## La$_2$SbSe(11-20) (No. 166), 11.1 Å film
LDA results
calculated VBM–CBM gap: 0.00 eV